{"compound": "W₃MoSi₈", "space_group": "C2/m", "system": "biaxially strained by +1.5% in the (001) plane", "method": "MACE-MPA-0 (machine-learned potential)", "energy relative to the unstrained cell [meV/atom]": 11.06, "mean in-plane stress, positive in tension [GPa]": 8.519}
{"compound": "MnGeO4", "space_group": "Cmmm", "system": "+1.5% shear strain between [001] and [010]", "method": "MACE-MPA-0 (machine-learned potential)", "energy relative to the unstrained cell [meV/atom]": 0.935, "shear stress [GPa]": 2.073}
{"compound": "InAlAsSb", "space_group": "P3m1", "system": "biaxially strained by +1.5% in the (10-10) plane", "method": "LDA", "energy relative to the unstrained cell [meV/atom]": 4.222, "mean in-plane stress, positive in tension [GPa]": 1.617}
{"compound": "PdS₂", "space_group": "Pbca", "system": "biaxially strained by -2.4% in the (001) plane", "method": "PBE+D3(BJ)", "remark": "doubtful", "energy relative to the unstrained cell [meV/atom]": 11.34}
{"compound": "Ti₃V₂Si₃", "space_group": "P6₃/mcm", "system": "+3% biaxial (10-10) strain at constant perpendicular cell length", "method": "CHGNet 0.3.0 (machine-learned potential)", "energy relative to the unstrained cell [meV/atom]": 24.89, "mean in-plane stress, positive in tension [GPa]": 9.024}
{"compound": "Ge₁₅Si", "space_group": "P3m1", "system": "biaxially strained by +1.2% in the (0001) plane", "method": "PBE", "remark": "doubtful", "energy relative to the unstrained cell [meV/atom]": 3.009}
{"compound": "BaZnOS", "space_group": "Cmcm", "system": "biaxially strained by +1.2% in the (100) plane", "method": "CHGNet 0.3.0 (machine-learned potential)", "energy relative to the unstrained cell [meV/atom]": 1.283, "mean in-plane stress, positive in tension [GPa]": 0.796}
{"compound": "MoWS₂Te₂", "space_group": "P-6m2", "system": "+1.5% biaxial (0001) strain at constant perpendicular cell length", "method": "MACE-MPA-0+D3(BJ) (machine-learned potential)", "energy relative to the unstrained cell [meV/atom]": 4.983, "mean in-plane stress, positive in tension [GPa]": 2.502}
{"compound": "SnSi₄C₅", "space_group": "P3m1", "system": "biaxially strained by -3.6% in the (0001) plane", "method": "r²SCAN", "energy relative to the unstrained cell [meV/atom]": 53.35, "mean in-plane stress, positive in tension [GPa]": -22.02}
{"compound": "HfSnSeS₃", "system": "two-dimensional structure, uniaxial ε = +1% along the shortest lattice translation", "method": "CHGNet 0.3.0 (machine-learned potential)", "energy relative to the unstrained cell [meV/atom]": 0.333, "uniaxial stress, positive in tension [N/m]": 0.276}
{"compound": "Ge₃Sc₂Se₃Te₃", "space_group": "C2/m", "system": "uniaxial strain ∥ [001]: +1.6%", "method": "PBE", "energy relative to the unstrained cell [meV/atom]": 1.349, "uniaxial stress, positive in tension [GPa]": 1.030}
{"compound": "Ba₂YNbO₆", "space_group": "Fm-3m", "system": "uniaxial strain ∥ [111]: +0.75%", "method": "PET-OMat-S+D3(BJ) (machine-learned potential)", "energy relative to the unstrained cell [meV/atom]": 0.479, "uniaxial stress, positive in tension [GPa]": 1.309}
{"compound": "bct Sn", "space_group": "I4/mmm", "system": "-3.6% strain along [100], no Poisson relaxation", "method": "GFN1-xTB (tight binding)", "energy relative to the unstrained cell [meV/atom]": 10.32, "uniaxial stress, positive in tension [GPa]": -4.881}
{"compound": "SnSSe", "system": "two-dimensional structure, strained +1.6% along both in-plane axes", "method": "PBE", "energy relative to the unstrained cell [meV/atom]": 4.996, "mean in-plane stress, positive in tension [N/m]": 1.152}
{"compound": "In₃GaSe₄", "space_group": "Cmmm", "system": "uniaxial strain ∥ [001]: +3%", "method": "PBEsol", "remark": "doubtful", "energy relative to the unstrained cell [meV/atom]": 3.137}
{"compound": "Ti₂NbWCo₈", "space_group": "Pmm2", "system": "biaxially strained by -1% in the (010) plane", "method": "SevenNet-l3i5 (machine-learned potential)", "energy relative to the unstrained cell [meV/atom]": 2.669, "mean in-plane stress, positive in tension [GPa]": -3.574}
{"compound": "Cu₂FeSnS₄", "space_group": "Fmm2", "system": "+3% biaxial (001) strain at constant perpendicular cell length", "method": "PBE", "remark": "doubtful", "energy relative to the unstrained cell [meV/atom]": 15.42}
{"compound": "Al4As3Sb", "space_group": "Pmm2", "system": "-2.4% biaxial strain in the (100) plane, other dimensions held", "method": "PBEsol", "energy relative to the unstrained cell [meV/atom]": 14.88, "mean in-plane stress, positive in tension [GPa]": -4.251}
{"compound": "ScGe₂SbSe₅", "system": "two-dimensional structure, strained -1.5% along both in-plane axes", "method": "PBEsol", "energy relative to the unstrained cell [meV/atom]": 3.888, "mean in-plane stress, positive in tension [N/m]": -2.744}
{"compound": "rock-salt TiN", "space_group": "Fm-3m", "system": "-3.6% uniaxial strain along [111]", "method": "SevenNet-0 (machine-learned potential)", "energy relative to the unstrained cell [meV/atom]": 10.11, "uniaxial stress, positive in tension [GPa]": -9.346}
{"compound": "anatase TiO2", "space_group": "I41/amd", "system": "+1.6% biaxial strain in the (100) plane, other dimensions held", "method": "CHGNet 0.3.0 (machine-learned potential)", "energy relative to the unstrained cell [meV/atom]": 6.020, "mean in-plane stress, positive in tension [GPa]": 5.212}
{"compound": "hexagonal CsCdBr₃", "system": "uniaxial strain ∥ [0001]: +0.5%", "method": "PET-OMAD-S (machine-learned potential)", "energy relative to the unstrained cell [meV/atom]": 0.068, "uniaxial stress, positive in tension [GPa]": 0.136}
{"compound": "YScAl₂O₆", "space_group": "P-3m1", "system": "biaxially strained by -0.5% in the (10-10) plane", "method": "PET-OMat-S (machine-learned potential)", "energy relative to the unstrained cell [meV/atom]": 0.492, "mean in-plane stress, positive in tension [GPa]": -1.415}
{"compound": "Cd₃Hg₂Se₅", "space_group": "I-4m2", "system": "biaxially strained by -1.2% in the (110) plane", "method": "Stillinger-Weber (force field)", "energy relative to the unstrained cell [meV/atom]": 2.079, "mean in-plane stress, positive in tension [GPa]": -1.007}